Calculated properties

compound & space group & system & functional & remark & log10 of the phosphorus solubility (atoms per host atom) at 100 °C & log10 of the phosphorus solubility (atoms per host atom) at 400 °C & log10 of the phosphorus solubility (atoms per host atom) at 800 °C \\
\hline
Ru & P63/mmc & P_i defect, P_P2 = 1 bar, solid solution only, compounds not considered & r2SCAN & not checked against measurements; the small cell strains the interstitial, raising its energy & -38.2 & -23.5 & -16.6 \\